cubic perovskite PbTiO₃ was studied in GGA-PBE, where its polycrystalline shear modulus in the Voigt-Reuss-Hill approximation equals 91.08 GPa, its aggregate Young's modulus Y (VRH) equals 232.2 GPa, its c11 equals 283.7 GPa, its c12 equals 116.2 GPa and its c44 equals 96.34 GPa. Measurements on it find a C11 of 234 GPa (cubic paraelectric, 783 K) and a C44 of 62 GPa (cubic paraelectric, 783 K). Measurements on PbTiO3 (P4mm) find a Young's modulus of 81 GPa (298 K).